[r2SCAN] La2FeBiO6 (R-3) (remark: not the ground state): net magnetic moment = 0.50 μB per atom
[PBEsol] Sr2NbRuO6 (P4/mbm): net magnetic moment = 0.11 μB per atom